DFT results

We ran PBE0-D3(BJ) on the gas-phase reaction ZrCl3Br → ZrCl2Br + Cl (remark: not checked against measurements) and found that its bond dissociation enthalpy at 298 K is 472.8 kJ/mol and its reaction entropy at 298 K and 1 bar is 142 J/(mol K).

When the gas-phase reaction CH2I2 → CHI2 + H is calculated with PBE0-D3(BJ), the bond dissociation enthalpy at 298 K is 387.3 kJ/mol and the reaction entropy at 298 K and 1 bar is 124 J/(mol K).

When the gas-phase reaction La(NEt2)3 → La(NEt2)2 + NEt2 is calculated with ωB97M(2)//PBE0-D3(BJ) (remark: not checked against measurements), the bond dissociation enthalpy at 298 K is 334.4 kJ/mol.

We ran r2SCAN-D4//PBE0-D3(BJ) on the gas-phase reaction AlH(NMe2)2 → AlH(NMe2) + NMe2 (remark: not checked against measurements) and found that its bond dissociation enthalpy at 298 K is 350.2 kJ/mol.